Calculated properties

compound  case  theory  remark  E$_a$(vacancy hop) − E$_a$(Ni self-hop), from barrier difference minus vacancy binding [eV]
amorphous Ni$_{55}$W$_{45}$ with one Ni atom replaced by W  mean over sites  PBEsol on r²SCAN geometries  the same calculation in r2SCAN missed its lab check; a learned potential made the glass; only 1 site gave a value; sites were chosen for an easy hop of the host's atom  -0.19